DFT results

At the r²SCAN level, H interstitial near the Si2N2O–Si(001) interface (amorphous Si2N2O layer, 0.1 Å away from interface 2, bonded to 1 nitrogen when the charge is +1 and to 1 silicon when it is -1) (remark: one site in one model; one charge is only metastable; its depth differs with its charge; the same calculation in HSE06 missed its lab check) shows a transition level above valence band of Si (+1/0) of 1.12 eV.
According to TASK, a Si vacancy with added H near the interface of Si3N4 on Si(001) (1.2 Å into the Si from interface 1) (remark: one site in one model; a metastable level in HSE06; the passivant doesn't stay bonded at the defect; includes a wider rearrangement of the stack; its rebonding leaves an atom further out short of a bond; its depth differs with its charge; the same calculation in HSE06 missed its lab check) has a transition level above valence band of Si (+1/0) of 0.06 eV.
According to TASK, V_O defect in the interface region of SiO2 on Si(001) (located in Si, interface 1 at a distance of 0.3 Å) (remark: one site in one model; one charge is only metastable; the same calculation in HSE06 missed its lab check) has a transition level above valence band of Si (+1/0) of -2.90 eV.
At the HISS level, an O vacancy near the interface of HfO2/SiO2 on Si(001) (model 2) (1.6 Å deep in a-SiO2 beyond interface no. 3 (second interface of SiO2 with HfO2), 1 Hf and 2 Si around the site) (remark: one site in one model; one charge is only metastable; the defect moves or rebonds away from this site; not converged with the cell's size; the same calculation in HSE06 missed its lab check) shows a transition level above valence band of Si (+2/0) of -0.16 eV.
At the HISS level, a Si vacancy near the HfO2/Si(001) interface (0.3 Å into the Si from interface 2, the lower (001) face of Si against HfO2, at a site bonded to 2 O + 2 Si) (remark: one site in one model; one charge is only metastable; includes a wider rearrangement of the stack; the same calculation in HSE06 missed its lab check) shows a transition level above valence band of Si (0/-1) of 1.59 eV.